DFT results

With r2SCAN+rVV10, we obtain for PdFePtNi [Pmmm, #47] (remark: doubtful: it includes the strain energy of another functional's geometry) an E_f of -0.2 eV atom⁻¹.

With DFT (PBEsol), we obtain for RuPtAgAl [F-43m, #216] a minimum optical phonon frequency ω_min at the Γ point (imaginary modes negative) of 137.3 cm⁻¹.

With DFT (PBEsol), we obtain for MnFeCo3Ni3 [P-4m2] (+2.4% biaxial strain in the (001) plane) an ε_zz (z normal to the (001) plane) of -2.851 %.

With rigid-ion Morse (force field), we obtain for ordered Mg0.5Zn0.5O [R3m, #160] (under biaxial strain of -2.4% in the (0001) plane) a strain energy per atom of 10.36 meV per atom and a mean biaxial stress (tension positive) of -5.957 GPa.

Calculations on PtNiSi2 [Pmn21, #31] ((001)-plane biaxial strain: -2.4%, cell clamped out of plane) with DFT-LDA yield an electronic density of states near the Fermi level (within about 0.2 eV) of 0.272 states/eV per atom, a strain energy per atom of 23.35 meV per atom and a mean biaxial stress (tension positive) of -12.35 GPa.

With DFT (PBE), we obtain for Ni4GeSi3 [Pm] (-1.5% biaxial strain in the (001) plane) an electronic density of states near the Fermi level (within about 0.2 eV) of 0.289 states/eV per atom, a strain energy per atom of 5.411 meV per atom and a mean biaxial stress (tension positive) of -4.514 GPa.

With r2SCAN meta-GGA, we obtain for TaSiC2 [P3m1, #156] an electronic density of states near the Fermi level (within about 0.4 eV) of 0.286 states/eV per atom.

Calculations on Ba2SrWO6 [R-3, #148] with r2SCAN meta-GGA yield a CBM effective mass of 0.86 mₑ.

Calculations on Sb4S2TeSeI4 [Pm, #6] (+3.6% shear deformation between [010] and [100]) with PBE+D3(BJ) yield a reciprocal of the direction-averaged inverse hole effective mass of 1.700 mₑ, a strain energy per atom of 0.789 meV per atom and a shear component of the stress tensor of 0.233 GPa.

Calculations on TaNbAsP [Imm2, #44] (under biaxial strain of -1.5% in the (001) plane) with MACE-MPA-0 (machine-learned potential) yield a strain energy per atom of 9.132 meV per atom and a mean biaxial stress (tension positive) of -6.012 GPa.

With DFT (PBEsol), we obtain for BaPbTi2O6 [P4/mmm, #123] a ρ_calc of 7.207 g/cm3, a nearest-neighbor distance averaged over all atoms of 2.132 angstrom, a lattice parameter a of 3.956 angstrom, a lattice parameter c of 7.896 angstrom and a mean bond length between the Ti site and its 6 nearest neighbours of 1.977 angstrom.

Calculations on ordered SnS0.5Se1.5 [P-3m1, #164] (12% unlike-species pairs, P-3m1 ordering) with PET-MAD-S 1.6+D3(BJ) (machine-learned potential) yield an E_f of -0.5 eV atom⁻¹.